First-principles data

| crystal | space group | functional | result |
|---|---|---|---|
| tetragonal Ca₂Ir₂GaSi (calcium iridium gallium silicide) | P4mm, No. 99 | revTPSS | electronic density of states near the Fermi level (within about 0.2 eV) 0.460 states/eV per atom |
| cubic TlKHgTe (thallium potassium mercury telluride) | F-43m, No. 216 | GGA-PBEsol | bulk modulus 23 GPa |